Task: estimate the LAK result for the ordered Cd₀.₅Zn₀.₅S(112̄0) surface (space group R3m, no. 160) (8.0 Å thick film).
Answer: electron affinity 3.8 eV

Task: estimate the HSE06@PBE result for the wurtzite MgTe(101̄0) surface (4.0 Å thick film).
Answer: computed band gap 3.6 eV
As measured, bulk MgTe (β, wurtzite, P63mc) has a band gap of 3.49 eV (direct).

Q: What does LDA give for the ordered Ta₀.₅Nb₀.₅C(1 1 0) surface (space group P4/mmm, no. 123) (6.6 Å thick film)?
A: The work function is 3.8 eV.

Q: What does PBE0@PBE give for the ordered Hf₀.₂Zr₀.₈O₂(1 0 1) surface (space group I4/m, no. 87) (8.5 Å thick film)?
A: The computed band gap is 6.5 eV.

Q: What does HSEsol give for In_Ti in SnTiS₄ (space group P3̄m1, no. 164) (sublattice concentration 1/4)?
A: The computed gap between filled and empty levels is 0.000 eV.

Q: What does revTPSS give for Pb_S⁰ in galena (PbS) (space group Fm3̄m, no. 225) (54-site supercell, μ_S at the S-rich limit) (remark: doubtful: it includes the strain energy of another functional's geometry)?
A: The defect formation energy is 4.6 eV.

Q: What does PET-MAD-S 1.6 (machine-learned potential) give for the (11-20) surface of In2GaAlN4 (space group R3m) (5.0 Å film)?
A: The surface energy is 1.6 J/m².

Task: estimate the PBE result for ordered GeTe₀.₇₅Se₀.₂₅ (space group R3m, no. 160).
Answer: hole mass (harmonic mean over directions) 0.086 m_e and energy of mixing from GeTe and GeSe in the R3m structure 9.393 meV/atom

Task: estimate the MACE-MPA-0 (machine-learned potential) result for the Ti₅NbN₆(1 0 0) surface (space group C2/m, no. 12) (12.7 Å thick film).
Answer: surface energy 1.3 J/m²

Q: What does PBE give for the monoclinic AlGaO₃(1 0 0) surface (space group C2/m, no. 12) (10.4 Å thick film)?
A: The ionization potential is 6.9 eV.

Task: estimate the HSE06 result for an atomically thin sheet of Sc₂PCl₂I.
Answer: computed widest gap near the Fermi level 1.738 eV and computed gap between filled and empty levels 1.738 eV

Q: What does PBEsol give for Zn₆S₅Se (space group P3m1, no. 156)?
A: The lattice constant a is 3.819 Å and the lattice constant c is 18.75 Å.

Q: What does r²SCAN give for the ordered Sc₀.₅Al₀.₅N(0 1 0) surface (space group Cm, no. 8) (5.1 Å thick film)?
A: The surface energy is 1.9 J/m².

Q: What does MACE-MPA-0+D3(BJ) (machine-learned potential) give for LaScY2O6 (space group Cm) (remark: doubtful: the cell and its end members may not have kept one structure)?
A: The energy of mixing from LaYO3 and ScYO3 in the C2/m structure is 29.75 meV/atom.

Q: What does PBE give for the ordered In₀.₂Ga₀.₈(1 0 0) surface (space group P4/nbm, no. 125) (8.6 Å thick film)?
A: The work function is 4.0 eV.

Q: What does RPBE give for a neutral Cl vacancy (next to 2 Br, 4 Cl, 4 Cs and 4 Rb) in Cs3Rb3Cl3IBr2 (space group Cmm2) (36-atom cell, from the pure elements) (remark: doubtful: it includes the strain energy of another functional's geometry)?
A: The defect formation energy is 5.5 eV.

Task: estimate the PBEsol result for the (100) surface of Li3SbO4 (space group I4/mmm) (6.2 Å film).
Answer: mean distance to the nearest neighbour 1.983 Å, distance between the film's outermost nuclei 4.669 Å and shortest distance between two atoms 1.879 Å

Q: What does vdW-DF2 give for ordered Cd₀.₂₅Hg₀.₇₅I₀.₇₅Br₁.₂₅ (space group Pmm2, no. 25)?
A: The computed widest gap near the Fermi level is 0.989 eV and the computed gap between filled and empty levels is 0.989 eV.

Task: estimate the PBEsol result for the HfPtGe₂(1 0 0) surface (space group Pmn2₁, no. 31) (5.7 Å thick film).
Answer: mean distance to the nearest neighbour 2.591 Å, distance between the film's outermost nuclei 4.440 Å and shortest distance between two atoms 2.404 Å

Task: estimate the PBE result for the chalcopyrite CdSnAs₂(1 1 0) surface (space group I4̄2d, no. 122) (6.5 Å thick film).
Answer: surface energy 0.5 J/m²

Task: estimate the PBEsol result for the TaTiRu₂(1 1 0) surface (space group P4/mmm, no. 123) (4.3 Å thick film).
Answer: surface energy 2.5 J/m²

Task: estimate the HSE06 result for the zincblende AlN(1 1 0) surface (9.3 Å thick film).
Answer: electron affinity 2.7 eV
Experimentally, AlN (wurtzite, P63mc) has an electron affinity of 1.9 eV (298 K).

Task: estimate the PBE result for Au substituting for Ni in hexagonal MnNiGe (space group P63/mmc) (16.7% Au).
Answer: density of states within about 0.4 eV of the Fermi level 0.670 states/eV per atom, spin polarisation near the Fermi level -16.72 %, net spin moment of the cell 18.05 μB and largest spin moment on one atom 2.917 μB

Q: What does HSEsol give for a (001)-cut slab of SrSnP (thickness t ≈ 9 Å (ordered-cell indices), In substitution at the outermost Sn sites)?
A: The electron affinity is 4.5 eV.

Q: What does PBE+D3 give for Se substituting for P in Ga4PAs2Sb (space group P3m1) (1 in 4) (remark: doubtful: it includes the strain energy of another functional's geometry)?
A: The substitution energy is 0.1 eV.

Task: estimate the PBEsol result for the (11-20) surface of CuPt-ordered In2AsSb (space group R3m) (11.1 Å film).
Answer: mean distance to the nearest neighbour 2.673 Å, distance between the film's outermost nuclei 9.765 Å and shortest distance between two atoms 2.608 Å

Task: estimate the rVV10 result for a (010)-cut slab of TiVS₂ (thickness t ≈ 12 Å (ordered-cell indices), Zr substitution at the outermost Ti sites).
Answer: work function 3.6 eV

Q: What does PBE give for a (0001)-cut slab of Al (≈12 Å thick, Al → Fe substitution at the outermost Al sites)?
A: The density of states within about 0.2 eV of the Fermi level is 1.121 states/eV per atom, the spin polarisation near the Fermi level is -56.55 % and the largest spin moment on one atom is 2.586 μB.

Task: estimate the PBE result for Ga₂ScAlO₆ (space group Cm, no. 8).
Answer: density 4.569 g/cm³, mean distance to the nearest neighbour 1.892 Å, lattice constant a 12.52 Å, lattice constant b 3.099 Å, lattice constant c 5.920 Å and β of the conventional cell 103.4 °

Q: What does optB86b-vdW give for Hf₂ZrS₆ (space group R3̄, no. 148)?
A: The computed smallest direct gap is 1.457 eV.

Q: What does PBEsol give for Sr₃Si₆N₂O₁₂ (space group P3̄, no. 147)?
A: The hole mass (harmonic mean over directions) is 2.036 m_e.

Task: estimate the SevenNet-l3i5 (machine-learned potential) result for the (0001) surface of AuInSn (space group R-3m) (15.3 Å film).
Answer: surface energy 0.3 J/m²